Calculated properties

Task: estimate the r2SCAN on r2SCAN+rVV10 geometries result for a surface Hf atom (bonded to 6 O, and to N of the adsorbate; 1.8 Å below the adsorbate-free surface's top heavy atom) beside the adsorbed product of the step O-H* + O-Sn(NMe2)3* → (O)2Sn(NMe2)2* + HNMe2 (earlier: Sn(NMe2)4 binds at O-H and loses NMe2 as HNMe2) on hydroxylated monoclinic HfO2(-111) surface (2.3 terminal OH/nm², 2.3 bridging OH/nm²) (coverage 0.76 per nm²) (remark: the product may have lower forms).
Answer: Bader charge on Hf in the ground state 2.65 e and Hf Bader charge (core-hole state, incl. hole charge) 2.77 e